DFT results

Task: estimate the optB88-vdW result for the (100) surface of C2Mn2Sr (I4/mmm) (film thickness 5.3 Å).
Answer: average DOS within approximately ±0.2 eV of the Fermi level 0.698 states/eV per atom, spin polarization near the Fermi level -32.61 % and largest single-site spin moment (m_max) 2.193 μ_B

Task: estimate the r²SCAN50 result for Ba substituting for Rb (site 2 of 2) in Rb4KH5 (R-3m) (1 in 12).
Answer: theoretical largest eigenvalue gap in the neighborhood of the Fermi level 4.587 eV and theoretical electronic gap between occupied and empty levels 0.000 eV